Computed values

compound  system  functional  remark  result
bare W(110) slab  reaction [S]* + MoF6 → F* + [S]MoF5* at a full inhibitor layer of butanethiol (bound by BuSH → C4H9* + S* + ½ H2; 2.7 per nm²), surface cell area 1.48 nm², p = 10 Pa  transition-state theory on rev-vdW-DF2//r2SCAN+rVV10  not checked against measurements; from a constrained structure, not a true saddle; the product can fall back, so it assumes a further step that takes 1 s; with estimated vibrations  log10 of the site-normalised net rate (s⁻¹) at 250 °C, parallel reactions not considered -4.2; log10 of the site-normalised net rate (s⁻¹) at 400 °C, parallel reactions not considered -4.4; log10 of the site-normalised net rate (s⁻¹) at 550 °C, parallel reactions not considered -5.9
bare Ru(0001) slab  reaction Hf(OtBu)4 → C16H35HfO4* + H* (by C-H scission; Hf(OtBu)4 = tetrakis(tert-butoxo)hafnium) at a full inhibitor layer of bis(dimethylamino)dimethylsilane (bound by SiMe2(NMe2)2 → SiC6H17N2* + ½ H2; 1.9 per nm²), surface cell area 1.57 nm², p = 10 Pa  transition-state theory on r2SCAN+rVV10  not checked against measurements; assumes that the H is carried off; the inhibitors move aside, over an unknown barrier; with estimated vibrations  log10 of the site-normalised net rate (s⁻¹) at 150 °C, parallel reactions not considered -16.9; log10 of the site-normalised net rate (s⁻¹) at 250 °C, parallel reactions not considered -14.8; log10 of the site-normalised net rate (s⁻¹) at 350 °C, parallel reactions not considered -13.3
amorphous SiO$_2$ with 4.1 OH/nm²  reaction C6H4N3* + H* → benzotriazole at a full inhibitor layer of benzotriazole (bound by benzotriazole + OH* → C6H4N3* + H2O; 2.1 per nm²), 1.45 nm² supercell  transition-state theory on rev-vdW-DF2//r2SCAN+rVV10  r2SCAN+rVV10 missed its lab check on layers' densities and losses; one patch of a glass that a learned potential made; the saddle covers only part of the step; the slab has a lower form  log10 of the site-normalised net rate (s⁻¹) at 150 °C, parallel reactions not considered -12.1; log10 of the site-normalised net rate (s⁻¹) at 250 °C, parallel reactions not considered -6.3; log10 of the site-normalised net rate (s⁻¹) at 350 °C, parallel reactions not considered -2.4; log10 of the site-normalised net rate (s⁻¹) at 450 °C, parallel reactions not considered 0.3
amorphous Al2O3 with 7.2 OH per nm²  reaction O-H* + SiCl4 → O-SiCl3* + HCl, 1.11 nm² cell, gas at 10 Pa  transition-state theory on optB88-vdW//r2SCAN+rVV10  r2SCAN+rVV10 missed its lab check on sticking probabilities; a higher saddle may lie on the way; includes a surface proton's move; one patch of a glass that a learned potential made; other bonds change too; the slab has a lower form  log10 of the site-normalised net rate (s⁻¹) at 150 °C, parallel reactions not considered 4.3; log10 of the site-normalised net rate (s⁻¹) at 250 °C, parallel reactions not considered 4.2; log10 of the site-normalised net rate (s⁻¹) at 350 °C, parallel reactions not considered 4.0; log10 of the site-normalised net rate (s⁻¹) at 450 °C, parallel reactions not considered 3.7
AlN(0001), with NH2 on three in four of the top Al atoms and NH3 on the rest  reaction N-H* + MoO2(acac)2 → N-MoO2(acac)* + Hacac (MoO2(acac)2 = bis(acetylacetonato)dioxomolybdenum), 1.00 nm² cell, gas at 10 Pa  transition-state theory on HSE06-D3(BJ)//r2SCAN+rVV10  r2SCAN+rVV10 missed its lab check on sticking probabilities; a higher saddle may lie on the way; an unconfirmed saddle; an upper limit; crowded by its periodic images; from a constrained structure, not a true saddle; other bonds change too; the polar slab has an unscreened field  log10 of the site-normalised net rate (s⁻¹) at 150 °C, parallel reactions not considered -10.8; log10 of the site-normalised net rate (s⁻¹) at 250 °C, parallel reactions not considered -9.4; log10 of the site-normalised net rate (s⁻¹) at 350 °C, parallel reactions not considered -8.4; log10 of the site-normalised net rate (s⁻¹) at 450 °C, parallel reactions not considered -7.7
bare Mo(110)  reaction [C5H4N]* + Mo(PhEt)2 → [C5H4N]Mo(PhEt)* + PhEt (Mo(PhEt)2 = bis(ethylbenzene)molybdenum) at a full inhibitor layer of pyridine (bound by pyridine → C5H4N* + ½ H2; 4.6 per nm²), 1.54 nm² cell, gas at 10 Pa  transition-state theory on r2SCAN+rVV10  not checked against measurements; a structure isn't fully relaxed; from a constrained structure, not a true saddle; with estimated vibrations  log10 of the site-normalised net rate (s⁻¹) at 150 °C, parallel reactions not considered -26.8; log10 of the site-normalised net rate (s⁻¹) at 250 °C, parallel reactions not considered -22.1; log10 of the site-normalised net rate (s⁻¹) at 350 °C, parallel reactions not considered -18.8
amorphous TiO$_2$ with 4.1 OH/nm²  reaction O-H* + Ru(EtCp)(dmpd) → O-Ru(EtCp)* + Hdmpd (Ru(EtCp)(dmpd) = (2,4-dimethylpentadienyl)(ethylcyclopentadienyl)ruthenium), surface cell area 1.46 nm², p = 10 Pa  transition-state theory on optB88-vdW//r2SCAN+rVV10  r2SCAN+rVV10 missed its lab check on sticking probabilities; a lower path may exist; one patch of a glass that a learned potential made; the product can fall back, so it assumes a further step that takes 1 s  log10 of the site-normalised net rate (s⁻¹) at 150 °C, parallel reactions not considered -2.5; log10 of the site-normalised net rate (s⁻¹) at 250 °C, parallel reactions not considered 0.8; log10 of the site-normalised net rate (s⁻¹) at 350 °C, parallel reactions not considered 2.3; log10 of the site-normalised net rate (s⁻¹) at 450 °C, parallel reactions not considered 2.5
hydroxylated m-ZrO$_2$($\bar{1}$11) with 4.5 bridging OH/nm²  reaction [C2H5O]* + Ru(EtCp)2 → EtCp* + [C2H5O]Ru(EtCp) (Ru(EtCp)2 = bis(ethylcyclopentadienyl)ruthenium) at a full inhibitor layer of ethanol (bound by EtOH + OH* → C2H5O* + H2O; 4.5 per nm²), less one molecule per cell,, surface cell area 1.33 nm², p = 10 Pa  transition-state theory on rev-vdW-DF2//r2SCAN+rVV10  not checked against measurements; a higher saddle may lie on the way; from a constrained structure, not a true saddle; the constraint may raise the top; the separated products may be too high; with estimated vibrations  log10 of the site-normalised net rate (s⁻¹) at 150 °C, parallel reactions not considered -39.2; log10 of the site-normalised net rate (s⁻¹) at 250 °C, parallel reactions not considered -32.0; log10 of the site-normalised net rate (s⁻¹) at 350 °C, parallel reactions not considered -27.2
bare Pt(111) slab  reaction MoCl5 → MoCl4* + Cl* at a full inhibitor layer of ethanol (bound by EtOH → C2H5O* + ½ H2; 4.2 per nm²), surface cell area 1.67 nm², p = 10 Pa  transition-state theory on rev-vdW-DF2//r2SCAN+rVV10  not checked against measurements; from a constrained structure, not a true saddle; the product can fall back, so it assumes a further step that takes 1 s; the reference layer relaxed to a lower form; with estimated vibrations  log10 of the site-normalised net rate (s⁻¹) at 250 °C, parallel reactions not considered -7.7; log10 of the site-normalised net rate (s⁻¹) at 400 °C, parallel reactions not considered -9.0; log10 of the site-normalised net rate (s⁻¹) at 550 °C, parallel reactions not considered -9.8
bare TiN(100) surface  reaction MoOCl4 → MoOCl3* + Cl* at a full inhibitor layer of butanethiol (bound by BuSH → C4H9S* + ½ H2; 5.6 per nm²), surface cell area 1.78 nm², p = 10 Pa  transition-state theory on r2SCAN+rVV10  not checked against measurements; from a constrained structure, not a true saddle; its electronic state is in doubt; other bonds change too; the adsorbed precursor is ionized, so this holds only at about one per cell; the inhibitors move aside, over an unknown barrier; the product can fall back, so it assumes a further step that takes 1 s; the reference layer relaxed to a lower form; with estimated vibrations  log10 of the site-normalised net rate (s⁻¹) at 250 °C, parallel reactions not considered -14.3; log10 of the site-normalised net rate (s⁻¹) at 400 °C, parallel reactions not considered -14.0; log10 of the site-normalised net rate (s⁻¹) at 550 °C, parallel reactions not considered -14.1
amorphous Ta$_2$O$_5$ with 4.7 OH/nm²  reaction O-H* + Mo(PhEt)2 → O-Mo(PhEt)(PhEt·H)* (Mo(PhEt)2 = bis(ethylbenzene)molybdenum), surface cell area 1.27 nm², p = 10 Pa  transition-state theory on r2SCAN+rVV10  this method missed its lab check on sticking probabilities; a lower path may exist; crowded by its periodic images; one patch of a glass that a learned potential made; the path runs on past a lower product; the product can fall back, so it assumes a further step that takes 1 s; the slab has a lower form  log10 of the site-normalised net rate (s⁻¹) at 150 °C, parallel reactions not considered -7.3; log10 of the site-normalised net rate (s⁻¹) at 250 °C, parallel reactions not considered -8.1; log10 of the site-normalised net rate (s⁻¹) at 350 °C, parallel reactions not considered -9.2; log10 of the site-normalised net rate (s⁻¹) at 450 °C, parallel reactions not considered -10.0
Cu$_2$O(100) with a bridging OH density of 5.6 nm⁻², as a model of the native oxide on Cu  reaction O-H* + HfCl4 → O-HfCl3* + HCl at a full inhibitor layer of butylphosphonic acid (bound by BuPO3H2 + OH* → PC4H10O3* + H2O; 5.6 per nm²), less one molecule per cell,, surface cell area 1.43 nm², p = 10 Pa  transition-state theory on r2SCAN+rVV10  not checked against measurements; from a constrained structure, not a true saddle; the reference layer relaxed to a lower form; the true top may be higher; with estimated vibrations  log10 of the site-normalised net rate (s⁻¹) at 150 °C, parallel reactions not considered -7.2; log10 of the site-normalised net rate (s⁻¹) at 250 °C, parallel reactions not considered -5.9; log10 of the site-normalised net rate (s⁻¹) at 350 °C, parallel reactions not considered -4.9
bare amorphous HfO2  reaction HfCl4 → HfCl3* + Cl*, 1.19 nm² cell, gas at 10 Pa  transition-state theory on r2SCAN+rVV10  this method missed its lab check on sticking probabilities; an unconfirmed saddle; one patch of a glass that a learned potential made; other bonds change too; the adsorbed molecule has a nearly broken bond; the product can fall back, so it assumes a further step that takes 1 s; with estimated vibrations  log10 of the site-normalised net rate (s⁻¹) at 150 °C, parallel reactions not considered 3.2; log10 of the site-normalised net rate (s⁻¹) at 250 °C, parallel reactions not considered 2.6; log10 of the site-normalised net rate (s⁻¹) at 350 °C, parallel reactions not considered 2.2; log10 of the site-normalised net rate (s⁻¹) at 450 °C, parallel reactions not considered 1.9
bare Cu(111) slab  reaction Zr(NMe2)4 → Zr(NMe2)3* + NMe2* (Zr(NMe2)4 = tetrakis(dimethylamido)zirconium), surface cell area 0.88 nm², p = 10 Pa  transition-state theory on r2SCAN+rVV10  this method missed its lab check on sticking probabilities; crowded by its periodic images; the product can fall back, so it assumes a further step that takes 1 s  log10 of the site-normalised net rate (s⁻¹) at 150 °C, parallel reactions not considered -2.1; log10 of the site-normalised net rate (s⁻¹) at 250 °C, parallel reactions not considered -1.5; log10 of the site-normalised net rate (s⁻¹) at 350 °C, parallel reactions not considered -3.3; log10 of the site-normalised net rate (s⁻¹) at 450 °C, parallel reactions not considered -5.2
a-Si$_3$N$_4$ with an areal density of 4.3 per nm² for NH$_2$ and 4.3 per nm² for NH  reaction MoOF4 → MoOF3* + F* at a full inhibitor layer of acetylacetone (enol) (bound by Hacac + NH2* → C5H7O2* + NH3; 3.4 per nm²), less one molecule per cell,, surface cell area 1.16 nm², p = 10 Pa  transition-state theory on rev-vdW-DF2//r2SCAN+rVV10  not checked against measurements; an unconfirmed saddle; its edge-sharing tetrahedra may be unusually reactive; one patch of a glass that a learned potential made; other bonds change too; the slab has a lower form; with estimated vibrations  log10 of the site-normalised net rate (s⁻¹) at 250 °C, parallel reactions not considered -12.2; log10 of the site-normalised net rate (s⁻¹) at 400 °C, parallel reactions not considered -10.0; log10 of the site-normalised net rate (s⁻¹) at 550 °C, parallel reactions not considered -8.6
bare Co(0001)  reaction Ru(EtCp)2 → Ru(EtCp)* + EtCp* (Ru(EtCp)2 = bis(ethylcyclopentadienyl)ruthenium) at a full inhibitor layer of butanal (bound by butanal → C4H7O* + ½ H2; 6.1 per nm²), less one molecule per cell,, 1.47 nm² cell, gas at 10 Pa  transition-state theory on rev-vdW-DF2//r2SCAN+rVV10  not checked against measurements; from a constrained structure, not a true saddle; the final products' energy is unknown; the inhibitors move aside, over an unknown barrier; the reference layer relaxed to a lower form; with estimated vibrations  log10 of the site-normalised net rate (s⁻¹) at 150 °C, parallel reactions not considered -83.5; log10 of the site-normalised net rate (s⁻¹) at 250 °C, parallel reactions not considered -67.8; log10 of the site-normalised net rate (s⁻¹) at 350 °C, parallel reactions not considered -57.1